We ran DFT-HSE06 on Zr substituting for Hf (site 1 of 3) in Hf5RuZn4 (space group P4/mmm) (1 in 20) (remark: doubtful: it includes the strain energy of another functional's geometry) and found that its substitution energy is -0.21 eV. We ran DFT (LDA) on a nickel-on-aluminum substitution in ZrPt3Al2 (space group #194) (1 of 12 replaced) (remark: doubtful: it includes the strain energy of another functional's geometry) and found that its substitution energy is 1.49 eV. We ran DFT-HSE06 on a neutral aluminum monovacancy in Pd5Al2 (space group #2) (aluminum-rich, 28 atoms/cell) (remark: doubtful: it includes the strain energy of another functional's geometry) and found that its defect formation energy is 3.31 eV. We ran DFT-PBEsol on Cu2HgSiTeS3 (space group #8) (remark: doubtful: the gap is so narrow that the bands may be inverted) and found that its m_e* is 0.11 mₑ. When GaGeO3 (space group #162) is calculated with DFT-PBEsol, the G_Hill is 57.29 GPa, the VRH-averaged elastic modulus E is 149.3 GPa, the C11 is 263.8 GPa and the C12 is 93.40 GPa. When a neutral S-on-Sn antisite in VSnS3Te (space group P3m1) (24-atom cell) is calculated with HSE06+D3(BJ), the electronic DOS in a window of about ±0.4 eV centered on the Fermi energy is 0.157 states/eV per atom, the spin polarisation near the Fermi level is 46.16 %, the net μ_spin per cell is 6.079 μ_B and the maximum local spin moment is 1.705 μ_B. When ScU3Cu8Si8 (space group I4mm) is calculated with DFT-PBEsol, the ρ is 8.256 g/cm3, the mean NN distance is 2.442 Å, the a-axis length is 5.590 Å, the unit-cell edge length c is 19.21 Å, the average distance from U to its 16 nearest neighbors is 3.064 Å and the average distance from Sc to its 16 nearest neighbors is 3.060 Å. When CsK2PdF5 (space group #127) is calculated with rev-vdW-DF2, the calculated maximum bandgap in the neighbourhood of the Fermi energy is 2.308 eV and the calculated HOMO-LUMO gap is 2.308 eV. When a neutral In vacancy (next to 6 As) in In3PAs2 (space group P-3m1) (24-atom cell) is calculated with HISS, the electronic DOS in a window of about ±0.4 eV centered on the Fermi energy is 0.436 states/eV per atom. We ran BEEF-vdW on Hf6Si2P (space group #157) and found that its electronic DOS in a window of about ±0.4 eV centered on the Fermi energy is 0.378 states/eV per atom. When a bismuth-on-tellurium substitution (site 2 of 3) in Mg2Cd3Se2Te3 (space group #8) (1 of 9 replaced) is calculated with DFT-HSE06 (remark: doubtful: it includes the strain energy of another functional's geometry), the substitution energy is 2.49 eV. We ran r2SCAN+rVV10 on a germanium-on-indium substitution in InGa5S6 (space group #156) (1 of 4 replaced) (remark: doubtful: the moment doesn't fit the electron count, so bands are partly filled on this k-mesh) and found that its net μ_spin per cell is 0.556 μ_B and its maximum local spin moment is 0.099 μ_B. We ran r2SCAN+rVV10 on the (010) surface of Ni3Sn2Sb2 (space group Cm) (8.1 Å film) and found that its calculated energy band gap is 0.00 eV. When BaCuZn2 (space group #166) is calculated with r2SCAN+SOC, the calculated energy band gap is 0.00 eV. We ran DFT-r2SCAN on a ruthenium-on-germanium substitution in Zr3GeO8 (space group #121) (1 of 4 replaced) and found that its a-axis length is 5.026 Å, its unit-cell edge length c is 10.47 Å, its average distance from the dopant site to its 4 nearest neighbors is 1.903 Å and its atomic volume change ΔΩ/Ω_0 is 0.257 %. We ran DFT (LDA) on an isolated sheet of Sn3S2Se4 (space group #12) (number of layers: 2) and found that its cleaving energy is 0.20 J/m2.